First-principles data

* SrCuSb<sub>2</sub>O<sub>5</sub> (#2): r2SCAN meta-GGA volume 15.6 Å³ per atom
* ordered K<sub>0.75</sub>Li<sub>0.25</sub>Ge (#62): r2SCAN meta-GGA volume 29.4 Å³ per atom
* ordered Sn<sub>0.75</sub>Ge<sub>0.25</sub>Te (#8): r2SCAN+rVV10 volume 30.8 Å³ per atom
* GeSiS (P2221): r2SCAN+rVV10 volume 23.1 Å³ per atom
* TaPt<sub>2</sub>B (#164): r2SCAN meta-GGA volume 13.7 Å³ per atom
* Hf2TaC3 (P63/mmc): r2SCAN meta-GGA volume 12.0 Å³ per atom
* Mg<sub>3</sub>O<sub>2</sub>(SeO<sub>3</sub>) (#14): r2SCAN+rVV10 volume 10.5 Å³ per atom
* Ba<sub>2</sub>CuInS<sub>4</sub> (#11): r2SCAN meta-GGA volume 26.2 Å³ per atom
* CsFeSiO<sub>4</sub> (#44): r2SCAN meta-GGA volume 17.2 Å³ per atom
* Ca4MgO5 (C2/m): r2SCAN+U volume 12.9 Å³ per atom
* B5C38N5 (Cm): r2SCAN meta-GGA volume 9.3 Å³ per atom
* Mn<sub>4</sub>Ir<sub>3</sub>Ge (#47): r2SCAN meta-GGA volume 13.9 Å³ per atom
* Hf4CrFeAl6 (P-3m1): r2SCAN meta-GGA volume 16.8 Å³ per atom
* BaSrYTaO<sub>6</sub> (#146): r2SCAN meta-GGA volume 14.6 Å³ per atom
* V9Fe4B2 (Cmmm): r2SCAN meta-GGA volume 11.8 Å³ per atom
* Mn<sub>6</sub>MoO<sub>12</sub> (#148): r2SCAN meta-GGA volume 10.2 Å³ per atom
* PtSnO (#14): r2SCAN+rVV10 volume 15.9 Å³ per atom
* NaSr<sub>5</sub>Ti<sub>4</sub>V<sub>2</sub>N<sub>12</sub> (#99): DFT (PBEsol) volume 13.8 Å³ per atom
* Ca<sub>5</sub>Fe<sub>2</sub>N<sub>6</sub> (#15): r2SCAN meta-GGA volume 14.1 Å³ per atom
* ZrMn<sub>2</sub>Pd<sub>3</sub> (#164): r2SCAN meta-GGA volume 15.8 Å³ per atom
* CdAu<sub>2</sub>SiTe<sub>4</sub> (#121): r2SCAN+rVV10 volume 30.4 Å³ per atom
* Mn<sub>7</sub>As<sub>3</sub> (#75): r2SCAN+rVV10 volume 15.2 Å³ per atom
* ScCoBi<sub>7</sub> (#160): r2SCAN+rVV10 volume 29.4 Å³ per atom
* Ti<sub>2</sub>RuSi (#225): r2SCAN meta-GGA volume 14.6 Å³ per atom
* Ba<sub>3</sub>MgO<sub>4</sub> (#129): r2SCAN meta-GGA volume 18.2 Å³ per atom
* BiPtRhIrO<sub>6</sub> (#10): r2SCAN meta-GGA volume 12.1 Å³ per atom
* Ag<sub>12</sub>Au<sub>4</sub>Te<sub>7</sub>Se (#155): r2SCAN meta-GGA volume 23.5 Å³ per atom
* YMoO<sub>4</sub> (#2): r2SCAN meta-GGA volume 13.1 Å³ per atom
* Ti<sub>3</sub>CrC (#12): r2SCAN meta-GGA volume 14.5 Å³ per atom
* TaVGe2 (C2/c): r2SCAN meta-GGA volume 15.7 Å³ per atom
* BaGe<sub>2</sub>NbN<sub>5</sub> (#190): r2SCAN meta-GGA volume 14.9 Å³ per atom
* CuNiO<sub>2</sub> (#141): r2SCAN+U volume 9.5 Å³ per atom